r2SCAN on HSE06 geometries predicts that Ta on Si's site in beta-Si3N4 in P63/m (charge 0, spin 1/2, about Cs symmetry, nucleus: N with 3 Si at 1.74 to 1.76 Å, 3.16 Å from the atom with the most spin) (remark: in a test radical the isotropic part was over 25% off the all-electron value) has an isotropic ¹⁴N hyperfine coupling a of 11.6 MHz and an axial ¹⁴N hyperfine coupling b (A∥ = a + 2b) of 0.97 MHz.